Computed values

A neutral Pt vacancy (6-fold site) in Ba3Pt7Sn2 in C2/m (36-atom cell) was studied in r²SCAN, where its average nearest-neighbor outward relaxation at the defect site equals 0.027 Å and its maximum host-atom displacement equals 0.059 Å. Neutral V(Hf) (next to 12 Co, 3 Cr and 1 Hf) in Hf₃CrCo₈ in R3m, No. 160 (36-atom cell) was studied in r²SCAN, where its average nearest-neighbor outward relaxation at the defect site equals -0.052 Å and its maximum host-atom displacement equals 0.410 Å. Neutral V(Pd) in Ti₄Fe₃Pd in P4/mmm, No. 123 (32-atom cell) was studied in r²SCAN (remark: doubtful: the result may have an error that comes from the set-up or the analysis), where its average nearest-neighbor outward relaxation at the defect site equals -0.053 Å. Neutral V(Mo) in TaMo₂Si₆ in C222, No. 21 (36-atom cell) was studied in r²SCAN, where its average nearest-neighbor outward relaxation at the defect site equals -0.071 Å and its maximum host-atom displacement equals 0.126 Å. Neutral Mg(La) (site 3 of 3) in SrMg₆La₅ in C2/m, No. 12 (24-atom cell) was studied in r²SCAN, where its average nearest-neighbor outward relaxation at the defect site equals -0.199 Å and its maximum host-atom displacement equals 0.217 Å. Within r²SCAN, neutral Al(Sc) in Sc₂GaAlN₄ in C2/m, No. 12 (32-atom cell) is found to have an average nearest-neighbor outward relaxation at the defect site of -0.094 Å and a maximum host-atom displacement of 0.104 Å. A neutral Zr-on-Hf antisite (site 2 of 2) in Hf3Zr2S8Te2 in P-3m1 (45-atom cell) was studied in r2SCAN+D3(BJ), where its average nearest-neighbor outward relaxation at the defect site equals 0.021 Å and its maximum host-atom displacement equals 0.021 Å. Within r²SCAN, neutral Mo(Mn) in Mo₂CrMn₃ in R-3m, No. 166 (24-atom cell) is found to have an average nearest-neighbor outward relaxation at the defect site of 0.065 Å and a maximum host-atom displacement of 0.077 Å. Within r²SCAN, neutral Ge(V) in TaVGe in P4/nmm, No. 129 (24-atom cell) is found to have an average nearest-neighbor outward relaxation at the defect site of -0.022 Å and a maximum host-atom displacement of 0.132 Å. Within GGA-PBEsol, neutral V(Na) in Na₄UO₅ in I4/m, No. 87 (40-atom cell) is found to have an average nearest-neighbor outward relaxation at the defect site of 0.102 Å and a maximum host-atom displacement of 0.155 Å. Neutral Ag(Ga) in Ag₂InGaTe₄ in I-42m, No. 121 (32-atom cell) was studied in r²SCAN, where its average nearest-neighbor outward relaxation at the defect site equals 0.080 Å and its maximum host-atom displacement equals 0.149 Å. A neutral Al vacancy in Ca2GaAl in Cmcm (32-atom cell) was studied in r²SCAN, where its average nearest-neighbor outward relaxation at the defect site equals 0.017 Å and its maximum host-atom displacement equals 0.090 Å. Neutral Li(Cd) in hexagonal lithium cadmium borate (36-atom cell) was studied in r²SCAN, where its average nearest-neighbor outward relaxation at the defect site equals -0.044 Å and its maximum host-atom displacement equals 0.118 Å. Within r²SCAN, neutral V(Al) (site 3 of 3) in GaAl₄B₃P₈ in Cm, No. 8 (32-atom cell) (remark: doubtful: the cell, or its vacuum, may be too small for this result) is found to have an average nearest-neighbor outward relaxation at the defect site of 0.134 Å and a maximum host-atom displacement of 0.727 Å. Within r²SCAN, neutral V(Zn) (6-fold site) in CaZn₂ in P6₃/mmc, No. 194 (36-atom cell) is found to have an average nearest-neighbor outward relaxation at the defect site of 0.020 Å and a maximum host-atom displacement of 0.102 Å. Within r²SCAN, a neutral Mn-on-Pt antisite in MnPtNi2 in P4/mmm (32-atom cell) is found to have an average nearest-neighbor outward relaxation at the defect site of -0.013 Å and a maximum host-atom displacement of 0.040 Å. Neutral V(Ta) (4-fold site) in Ta₅GaSi₂ in I4/mcm, No. 140 (32-atom cell) was studied in r²SCAN, where its average nearest-neighbor outward relaxation at the defect site equals -0.157 Å and its maximum host-atom displacement equals 0.167 Å. Neutral V(Zr) (site 1 of 7) in Zr₇C₃N₄ in Cm, No. 8 (42-atom cell) was studied in r²SCAN, where its average nearest-neighbor outward relaxation at the defect site equals 0.145 Å and its maximum host-atom displacement equals 0.166 Å. Within r²SCAN, neutral Al(Zn) in Ca₄ZnAl in P4/mmm, No. 123 (24-atom cell) is found to have an average nearest-neighbor outward relaxation at the defect site of 0.018 Å and a maximum host-atom displacement of 0.018 Å. A neutral As vacancy in In4N2PAs in P-42m (32-atom cell) was studied in r²SCAN, where its average nearest-neighbor outward relaxation at the defect site equals -0.322 Å and its maximum host-atom displacement equals 0.473 Å. Within r²SCAN, neutral V(Zr) in C15 ZrCo₂ (24-atom cell) is found to have an average nearest-neighbor outward relaxation at the defect site of -0.059 Å and a maximum host-atom displacement of 0.466 Å. Within r2SCAN+rVV10, neutral Ge(Te) (site 2 of 7) in ScGeSb₃Te₇ in P3m1, No. 156 (36-atom cell) is found to have an average nearest-neighbor outward relaxation at the defect site of -0.253 Å and a maximum host-atom displacement of 0.261 Å. Within r²SCAN, neutral V(Zn) (next to 1 S and 3 Se) in CdZn₃S₃Se in P3m1, No. 156 (32-atom cell) is found to have an average nearest-neighbor outward relaxation at the defect site of -0.064 Å and a maximum host-atom displacement of 0.089 Å. Neutral Y(In) (site 2 of 2) in LaYIn₆ in P-6m2, No. 187 (24-atom cell) was studied in r²SCAN, where its average nearest-neighbor outward relaxation at the defect site equals 0.017 Å and its maximum host-atom displacement equals 0.284 Å. Within r²SCAN, neutral V(Zn) in ZnSi₃O₇ in Cc, No. 9 (44-atom cell) is found to have an average nearest-neighbor outward relaxation at the defect site of 0.054 Å and a maximum host-atom displacement of 0.164 Å. Within r²SCAN, neutral V(Au) (next to 4 Au, 6 Mn and 2 Pd) in Mn₂PdAu₃ in Cmmm, No. 65 (36-atom cell) is found to have an average nearest-neighbor outward relaxation at the defect site of -0.050 Å and a maximum host-atom displacement of 0.115 Å. Within r²SCAN, neutral In(W) in Ti₄WIn₃ in P4/mmm, No. 123 (32-atom cell) is found to have an average nearest-neighbor outward relaxation at the defect site of 0.123 Å and a maximum host-atom displacement of 0.143 Å. Neutral V(Au) (4-fold site) in Ba₂PdAu₃Zn₄ in P-4m2, No. 115 (30-atom cell) was studied in r²SCAN, where its average nearest-neighbor outward relaxation at the defect site equals -0.068 Å and its maximum host-atom displacement equals 0.106 Å. Within GGA-PBEsol, neutral Sn(Ti) in Sr₃Ti₂SnO₉ in P-3m1, No. 164 (30-atom cell) is found to have an average nearest-neighbor outward relaxation at the defect site of 0.064 Å and a maximum host-atom displacement of 0.072 Å. Neutral Ga(Al) (site 2 of 2) in Ga₄Al₂P₃As₃ in Pm, No. 6 (24-atom cell) was studied in r²SCAN, where its average nearest-neighbor outward relaxation at the defect site equals 0.002 Å and its maximum host-atom displacement equals 0.008 Å. Neutral V(O) in NpOS in P4/nmm, No. 129 (24-atom cell) was studied in GGA-PBEsol, where its average nearest-neighbor outward relaxation at the defect site equals 0.121 Å and its maximum host-atom displacement equals 0.162 Å. Within r²SCAN, neutral In(Te) (site 1 of 3) in In₃Ga₂Te₅ in C2/m, No. 12 (30-atom cell) is found to have an average nearest-neighbor outward relaxation at the defect site of -0.051 Å and a maximum host-atom displacement of 0.111 Å.